1. FeTbC2 (Amm2): r2SCAN net magnetic moment excluding 4f moments 0.00 μB per formula unit
2. GaCo2Tm6 (Immm): r2SCAN net magnetic moment excluding 4f moments 0.00 μB per formula unit
3. HoNiO3 (Pnma): r²SCAN+U (remark: 4f levels left out) net magnetic moment excluding 4f moments 1 μB per formula unit, magnetic polarization J with 4f moments omitted 0.22 T, spin polarization P at E_F (%, excl. 4f moments) 100
4. NpTb3Cs3S8 (R-3m): r²SCAN+rVV10 net magnetic moment excluding 4f moments 0.00 μB per formula unit